Computed values

| Crystal | Space group | Case | Theory | Remark | Result |
|---|---|---|---|---|---|
| Cs4Mg2Cd2BiSb3 | Fmm2, orthorhombic | under 1.5 GPa pressure | TASK | - | CBM effective mass 0.23 m0 |
| C2H8ClN | C2/m, monoclinic | - | rVV10 | - | theoretical band gap 5.2 eV |
| YSeCl | Pmmn, orthorhombic | - | vdW-DF-C09 | - | V/N 28 Å3/atom |
| Hf4Fe3Co | P4/mmm, tetragonal | - | HSE06 | doubtful: the cell isn't fully relaxed | formation energy from the elements -0.1 eV atom⁻¹ |